According to r²SCAN, the Al-vacancy pair (Al_Hf–V_O) in monoclinic HfO₂ (most stable configuration of each charge state) (remark: the supercell may bias an open shell's anisotropy; not checked against measurements) has a dE_f/dε for biaxial strain in the (001) plane, tension positive, q = 0 of 111 meV/% and a formation energy change per unit tensile strain under [100] uniaxial stress, defect charge 0 of 7 meV/%.